{"formula": "MgSc2MoO6", "sg": "R3", "xc": "mBEEF", "maximum local spin moment [Bohr magnetons]": 1.651}
{"formula": "cadmium silicon diphosphide chalcopyrite", "case": "Cr substitutional on Cd, on 1 of 10 sublattice sites", "experiment": "undoped CdSiP2 (I-42d): band gap 2.2 eV", "xc": "HSE", "calculated max. energy gap near EF [eV]": 1.734, "calculated HOMO-LUMO gap [eV]": 1.734, "cell spin magnetic moment [Bohr magnetons]": 4, "maximum local spin moment [Bohr magnetons]": 3.557}
{"formula": "BiTaO4", "sg": "P-1", "case": "Ge substituting for Bi (site 2 of 2), 1 in 4", "xc": "GGA-PBEsol", "substitution energy [eV]": 1.45}
{"formula": "Hf2CrRh(110) slab", "sg": "P4/mmm", "case": "thickness t = 9.0 Å", "xc": "GGA-PBEsol", "total magnetic moment per atom [μB/atom]": 0.50}
{"formula": "fluorite-type PtSn2(311) slab", "case": "thickness t = 3.9 Å", "xc": "HSE", "DOS near EF (about ±0.2 eV) [states/eV per atom]": 0.557}
{"formula": "RuCuSn4", "sg": "Fmmm", "xc": "GGA-PBEsol", "DOS near EF (about ±0.4 eV) [states/eV per atom]": 0.385}
{"formula": "CaMgIn(10-10) slab", "sg": "P-62m", "case": "thickness t = 6.9 Å", "xc": "r²SCAN", "avg. NN distance rNN [Å]": 3.021, "vertical distance between the film's topmost and bottommost nuclei [Å]": 5.387, "minimum distance between any two atoms [Å]": 2.926}
{"formula": "HgP2", "sg": "P43212", "xc": "HSE", "calculated minimum direct band gap [eV]": 1.930}
{"formula": "Ba8Bi5Se", "sg": "I-4", "case": "neutral missing Ba atom (9-fold site), 28-atom simulation cell, with respect to the elemental phases", "xc": "GGA-PBEsol", "ΔEf [eV]": 3.18}
{"formula": "Si6GeSn5", "sg": "Cm", "case": "neutral missing Si atom (site 4 of 6), 36-atom simulation cell, with respect to the elemental phases", "xc": "rev-vdW-DF2", "ΔEf [eV]": 0.25}
{"formula": "LiLuTe2(11-20) slab", "sg": "R-3m", "case": "thickness t = 14.7 Å", "xc": "HISS+SOC", "calculated minimum direct band gap [eV]": 1.880}
{"formula": "chalcopyrite copper aluminium disulphide", "case": "Ni substitutional on Al, on 1 of 8 sublattice sites", "xc": "PBEsol+DMFT", "largest screened d-shell local moment in the paramagnetic phase [Bohr magnetons]": 0.497, "maximum equal-time d-shell moment [Bohr magnetons]": 1.036}
{"formula": "TiAu2Zn2(001) slab", "sg": "Cmcm", "case": "thickness t = 8.6 Å", "xc": "GGA-PBEsol", "vacuum work function [eV]": 4.57}
{"formula": "V4AgGaC2", "sg": "P-6m2", "xc": "HSE12", "calculated Eg [eV]": 0.00}
{"formula": "PtAg3", "sg": "I4/mmm", "case": "(100) surface, 6.1 Å film", "xc": "WC", "vacuum work function [eV]": 4.65}
{"formula": "Li3LaAt6", "sg": "C2", "case": "neutral La antisite on the Li site (site 2 of 3), 30 atoms per supercell", "xc": "r²SCAN", "cell spin magnetic moment [Bohr magnetons]": 2, "maximum local spin moment [Bohr magnetons]": 0.555}